{"compound": "Au3AgBi2In2", "space_group": "Pmmm", "method": "PBEsol", "average nearest-neighbor distance around Bi (CN = 12) [Å]": 3.141}